First-principles data

Task: estimate the r2SCAN ΔSCF result for the Al_Ti–Mg_Ti complex in rutile TiO₂ (charge -3, atom: O with 1 Ti at 1.79 Å, 1 Al at 1.87 Å and 1 Mg at 2.03 Å, 1.9 Å from the defect) (remark: such values missed their lab check).
Answer: core-level O 1s binding-energy shift (relative to the perfect crystal) -0.20 eV, initial-state part of the O 1s shift (relative to the perfect crystal) -0.63 eV and final-state (screening) part of the O 1s shift (relative to the perfect crystal) 0.43 eV

Q: What does PBEsol ΔSCF on r2SCAN geometries give for the Al_Y–Si_Y complex in cubic Y₂O₃ (charge +1, on the Y site with 6 O at 2.28 Å and the Y site with 6 O at 2.25 to 2.33 Å, atom: O with 1 Si at 1.66 Å and 2 Y at 2.42 to 2.47 Å, 1.7 Å from the defect) (remark: such values missed their lab check)?
A: The core-level O 1s binding-energy shift (relative to the perfect crystal) is 0.70 eV.

Q: What does r2SCAN ΔSCF give for a hydroxyl's O at interstitial H (charge +1) in amorphous Ga-Zn oxide (Ga:Zn = 1:2) (remark: a learned potential made the glass; without the cell's charged background, about 0.2 eV higher per unit of positive charge; most sites include a lasting rearrangement of the glass)?
A: The core-level O 1s binding-energy shift (relative to its element's mean in the defect-free film, mean over the 9 sites where it's bonded to 3 Zn) is 1.45 eV.

Task: estimate the HSE06 ΔSCF on r2SCAN geometries result for an O atom (neighbours Zn at 1.98 Å (which has 5 O), In at 2.06 Å (5 O), In at 2.18 Å (5 O); 3.78 Å from the defect) at an O vacancy with one H 4.4 Å away (charge -1; as H on metal; the missing O was bonded to 3 In; the metals nearest to the vacant site are In at 1.5 Å, In at 2.2 Å, Ga at 2.5 Å, In at 2.7 Å and In at 3.5 Å) in amorphous In-Ga-Zn oxide (In:Ga:Zn = 3:1:2) (remark: not checked against measurements; a learned potential made the glass; it may ionize in a larger cell; metals trap two of the electrons, and in HSE06 such forms are almost never as stable as charge +1; includes a lasting rearrangement of the glass; without the cell's charged background, about 0.2 eV higher per unit of positive charge).
Answer: core-level O 1s binding-energy shift (relative to its element's mean in the defect-free film) -0.93 eV

Q: What does PBEsol ΔSCF on r2SCAN+rVV10 geometries give for an O atom (bonded to C) of intact adsorbed CO on AlN(0001) surface with three F atoms per four surface Al atoms (coverage 1.00 per nm²) (remark: not checked against measurements; the slab has an unscreened polarization field; a bond of the surface opens; less sure, as electrons probably drifted into a level that the hole pulls down)?
A: The core-level O 1s binding-energy shift (relative to O bonded to C in gaseous CO) is -1.25 eV.

Task: estimate the HSE06 ΔSCF result for an O atom (bonded to 2 Si at 1.68 Å with an angle of 158°; 1.2 Å from the defect's centre; 0.5 Å into the Si0.75Ge0.25 from the Si0.75Ge0.25/SiO2 interface at the channel's upper face) at a Si vacancy (charge 0; 1.7 Å into the Si0.75Ge0.25 from the Si0.75Ge0.25/SiO2 interface at the channel's upper face) in a stack of HfO2/SiO2 on Si0.75Ge0.25(001) strained to Si (remark: atoms' shifts narrowly missed their lab check; one small model of the interface; the alloy is an ordered stand-in; atoms move off their sites).
Answer: core-level O 1s binding-energy shift (relative to the same atom without the defect) 0.02 eV

Task: estimate the PBEsol ΔSCF on r2SCAN+rVV10 geometries result for an O atom (in C2H3O2, which has no bond to the surface; bonded to C; accepting 2 H bonds from N; one of 2 alike) of reacted acetic acid (split into C2H3O2 (with no bond to the surface) and H (on N)) on GaN(101̄0) slab with each top Ga terminated by a single NH₂ and each top N by a single H (coverage 1.01 per nm²) (remark: not checked against measurements; other products may be lower).
Answer: core-level O 1s binding-energy shift (relative to O bonded to C in gaseous AcOH) -3.25 eV

Q: What does LAK ΔSCF on r2SCAN geometries give for an O atom (neighbours Ga at 1.84 Å (which has 3 O), Ga at 1.89 Å (4 O), Zn at 2.01 Å (4 O); 1.87 Å from the defect) at an O vacancy with one H 3.8 Å away (charge -1; as H on metal; the missing O was bonded to 3 Ga; the metals nearest to the vacant site are Ga at 1.4 Å, In at 2.1 Å, Zn at 2.4 Å, Ga at 3.3 Å and Ga at 3.4 Å) in amorphous In-Ga-Zn-O (In:Ga:Zn = 1:3:2) (remark: not checked against measurements; a learned potential made the glass; metals trap two of the electrons, and in HSE06 such forms are almost never as stable as charge +1; without the cell's charged background, about 0.2 eV higher per unit of positive charge)?
A: The core-level O 1s binding-energy shift (relative to its element's mean in the defect-free film) is -0.53 eV.

Q: What does r2SCAN ΔSCF on HSE06 geometries give for an O atom (bonded to 2 Hf at 1.94 to 1.96 Å with an angle of 136°; 2.5 Å from the defect's centre; 7.0 Å into the amorphous HfO2 from the other interface) at an O vacancy (charge +2; 6.6 Å into the amorphous HfO2 from the interface) in a stack of HfO₂/Si(001) interface (remark: atoms' shifts narrowly missed their lab check; one small model of the interface)?
A: The core-level O 1s binding-energy shift (relative to the same atom without the defect) is 0.27 eV.

Task: estimate the r2SCAN ΔSCF on r2SCAN+rVV10 geometries result for an O atom (bonded to 3 Pt of the surface) of reacted O3 (split into O2 (on Pt) and O (on Pt)) on bare Pt(111) (coverage 0.94 per nm²) (remark: not checked against measurements; other products may be lower).
Answer: core-level O 1s binding-energy shift (relative to O bonded to O in gaseous O3, after adding the adsorbate-free surface's work function) -6.09 eV, initial-state part of the O 1s shift (relative to O bonded to O in gaseous O3, after adding the adsorbate-free surface's work function) -0.54 eV and final-state (screening) part of the O 1s shift (relative to O bonded to O in gaseous O3, after adding the adsorbate-free surface's work function) -5.55 eV

Q: What does r2SCAN ΔSCF give for an O atom (neighbours Ga at 1.84 Å (which has 4 O), Zn at 1.91 Å (4 O), Zn at 2.07 Å (4 O); 2.6 Å from the defect) at interstitial H (charge -1; as H on metal; nearest metals Zn at 1.6 Å, Zn at 1.8 Å, Ga at 2.5 Å, Zn at 3.1 Å and Zn at 3.3 Å) in amorphous In-Ga-Zn oxide (In:Ga:Zn = 1:3:6) (remark: not checked against measurements; a learned potential made the glass; usually not the lowest form at this charge; without the cell's charged background, about 0.2 eV higher per unit of positive charge)?
A: The core-level O 1s binding-energy shift (relative to its element's mean in the defect-free film) is -0.46 eV.

Q: What does HSE06 ΔSCF on r2SCAN geometries give for an O atom (neighbours In at 2.08 Å (which has 6 O), In at 2.10 Å (5 O), In at 2.14 Å (6 O); 2.75 Å from the defect) at interstitial H (charge -1; as H on metal; nearest metals In at 1.9 Å, In at 2.0 Å, Zn at 2.7 Å, In at 3.2 Å and In at 3.4 Å) in amorphous oxide of In and Zn in the atomic ratio 5:1 (remark: not checked against measurements; a learned potential made the glass; usually not the lowest form at this charge; without the cell's charged background, about 0.2 eV higher per unit of positive charge)?
A: The core-level O 1s binding-energy shift (relative to its element's mean in the defect-free film) is -0.48 eV.